formula & space group & method & result \\
\hline
MgN$_{5}$Ti$_{4}$ & I4/m, No. 87 & r2SCAN meta-GGA & ρ$_{calc}$ 5.00 g/cm³; signed distance to the hull of all other phases (positive above) -2 meV atom⁻¹; E$_{coh}$ per atom 6.25 eV/atom; density of states at the Fermi level 0.26 per eV per atom \\
Zn3InAlSe6 & R3 & r2SCAN+rVV10 & ρ$_{calc}$ 5.04 g/cm³; signed distance to the hull of all other phases (positive above) 20 meV atom⁻¹; E$_{coh}$ per atom 3.34 eV/atom \\
HgMgSe$_{4}$Zn$_{2}$ & I$\bar{4}$2m, No. 121 & HSE06 hybrid DFT & calculated band gap 1.98 eV \\
Li$_{2}$Se$_{3}$Si & Cmc2$_{1}$, No. 36 & r2SCAN meta-GGA & modulus of rigidity (G) 15 GPa; Young's modulus 39 GPa \\
CGaZr$_{3}$ & Cmcm, No. 63 & r2SCAN meta-GGA & atomic volume 17.8 Å^3/atom \\
TiSnO4 & Cmmm & DD-RSH-CAM with spin-orbit coupling & calculated bandgap difference (lowest direct − fundamental, DD-RSH-CAM) 0.00 eV \\
S$_{2}$Sc$_{3}$Si & Immm, No. 71 & r2SCAN meta-GGA & modulus of rigidity (G) 66 GPa; Young's modulus 160 GPa \\
Al$_{3}$B$_{2}$Ru$_{4}$ & P4/mmm, No. 123 & r2SCAN meta-GGA & atomic volume 11.7 Å^3/atom \\